DFT results

At the rigid-ion Morse (force field) level, akimotoite (MgSiO3) (strained +2.25% in shear between [11-20] and [0001]) shows a lowest zone-centre optic mode frequency (negative when imaginary) of 192.5 1/cm.
According to optB88-vdW, orthorhombic Ba3Br5Cl (Amm2) has a V/N of 34.1 Å^3/atom.
At the DFT (PBEsol) level, rhombohedral Ca2PCl (R-3m) shows a C13 of 21.90 GPa, a C33 of 56.19 GPa, a C44 of 21.33 GPa, a ν_H of 0.246, a polycrystalline longitudinal elastic wave velocity v_l of 5.345 km/s and an isotropic aggregate V_S of 3.100 km/s.
At the MACE-MPA-0+D3(BJ) (machine-learned potential) level, orthorhombic CaSbNO2 (Ima2) shows a V/N of 12.7 Å^3/atom.
According to rVV10, Y4O4I3Br (Cm) (remark: doubtful) has a hole effective mass m_h* harmonically averaged over directions of 0.944 m₀.
At the DFT (r2SCAN) level, rhombohedral LiIrSe2 (R-3m) (ε_biax = +3% in the (11-20) plane, all other strains zero) shows a mean nearest-neighbor separation of 2.618 Å, a minimum distance from Li to its nearest neighbors of 2.875 Å and a distance from Li to its farthest first-shell neighbor of 2.933 Å.
According to WC, NaAlBiH (P63mc) (remark: without LO-TO splitting) has a highest optical phonon frequency at Γ of 1601 1/cm.
At the rVV10 level, Tl4SSe (C2/m) shows a mean density of states in a window of roughly ±0.2 eV centred on E_F of 0.063 states/eV per atom, a G_Hill of 9.74 GPa, a VRH Young's modulus of 25.59 GPa, a ν_H of 0.314, a polycrystalline longitudinal elastic wave velocity v_l of 2.124 km/s and an isotropic aggregate V_S of 1.106 km/s.